Simulation summary

| formula | space group | case | theory | remark | result |
|---|---|---|---|---|---|
| Ti_Hf defect near the interface between amorphous HfO2 and the amorphous SiO2 beneath it | - | a-HfO2 side, 0.4 Å from interface 2, site with 7 O nearest neighbors | TASK | one site in one model; the glass itself may hold the carrier; includes a wider rearrangement of the stack; not converged with the cell's size; the same calculation in HSE06 missed its lab check | defect level (-3/-4) above E_V of a-HfO2 4.65 eV |
| a-InGaZnO4 | - | Ga atom (bonded to 4 O; 2.39 Å from the defect) at interstitial H (charge -1; as a hydroxyl; nearest metals Ga at 2.3 Å, Ga at 2.4 Å, Ga at 2.7 Å, Zn at 2.7 Å and Zn at 2.7 Å) | HSE06 on r2SCAN geometries | such values missed their lab check; a learned potential made the glass; the structure isn't a minimum in HSE06; it may ionize in a larger cell; metals trap two of the electrons, and in HSE06 such forms are almost never as stable as charge +1; includes a lasting rearrangement of the glass | ⁷¹Ga quadrupole coupling constant (C_Q) -15.2 MHz |
| F2 adsorbed on a free monolayer of WSe2 | - | coverage 0.66 per nm², reacted: split into 2 × F (on Se), 1 F-F bond opened | r2SCAN+rVV10 | - | total Bader charge on the initial adsorbate atoms -1.24 e; vacuum-level change caused by the adsorbate 0.41 eV |
| native cobalt oxide, modelled as wurtzite CoO(0001) with 5.7 bridging OH/nm² | - | reaction RuCp2 → C10H9Ru* + H* (by C-H scission, and then H2O leaves to the gas, taking the surface's OH with it; RuCp2 = bis(cyclopentadienyl)ruthenium), supercell area of 1.40 nm² | HSE06-D3(BJ)//r2SCAN+rVV10 | r2SCAN+rVV10 missed its lab check on barriers; a higher saddle may lie on the way; an unconfirmed saddle | activation energy from the adsorbed state 0.84 eV; transition-state energy referenced to the reactants at infinite separation 0.07 eV |
| SiMe2Cl2 adsorbed on amorphous HfO2 with 6.7 OH per nm² | - | coverage 0.84 per nm², reacted: split into SiC2H6Cl (on O) and Cl (on Hf), 1 Si-Cl bond opened | r2SCAN+rVV10 | not checked against measurements; one small patch, and a learned potential made the glass; other products may be lower | reactive adsorption energy relative to the gas-phase molecule (negative = exothermic) -1.83 eV |
| CsCl-structured NiAl(110) on both sides of 12.1 C atoms per square nanometre | - | stacking from bottom to top, close-packed rows parallel | PBEsol | the same calculation in r2SCAN missed its lab check; an idealized interface | interface-stack work of separation, weakest plane 2.35 J/m² |
| wurtzite BeO | P63mc | Ti on Be's site | DD-RSH-CAM | - | distance between Ti and its nearest neighbor O in the +2 charge state 1.78 Å; off-centre displacement of the Ti atom at charge +2 0.13 Å; distance between Ti and its nearest neighbor O in the +1 charge state 1.83 Å; off-centre displacement of the Ti atom at charge +1 0.21 Å; distance between Ti and its nearest neighbor O in the 0 charge state 1.95 Å; off-centre displacement of the Ti atom at charge 0 0.14 Å |
| SiF2I2 adsorbed on Si-terminated PtSi(011) (axes b < a < c) | - | - | rev-vdW-DF2 | this method missed its lab check | E_ads (negative if bound) -0.48 eV; formation energy ΔE_f with respect to gaseous HF, SiH4, HI and H2 -4.24 eV |
| cubic CoSi2 | Fm-3m | fluorite structure, [111] tension at a constant hydrostatic pressure of 4 GPa, other stress components relaxed, stress and strain relative to the hydrostatic state | r2SCAN | the structure may change to another form before the highest stress | transverse strain perpendicular to the loading direction and to [1-10] at 22.5% tensile strain -5.3 % |
| GaN(1-100)–Si3N4 interface structure | - | N atom (bonded to 1 H at 1.01 Å and 2 Si at 1.69 Å; 1.5 Å into the amorphous Si3N4 from the interface) in a stack | HSE06 ΔSCF | atoms' shifts narrowly missed their lab check; one small model of the interface; includes this model's interface dipole | ΔBE(N 1s) vs. the GaN interior mean -0.22 eV |
| an extra Al atom in organosilicate glass (SiCOH) with one methyl group to three Si | - | charge 0, mean over cells' lowest sites | r2SCAN | this method missed its lab check; the glass is a bond-switching model | shortest Al–X distance (X = any atom) 1.70 Å |
| Hf2Al | I4/mcm | r2SCAN structure | r2SCAN + SOC + Boltzmann transport with a constant mean free path | the same calculation in r2SCAN missed its lab check; so anisotropic that a polycrystal's value can lie far from the mean | 295 K Hall concentration (unsigned, from the mean Hall coefficient) 3.81 ×10²² cm⁻³; Hall mobility at 295 K divided by the mean free path in nm 1.19 cm² V⁻¹ s⁻¹ |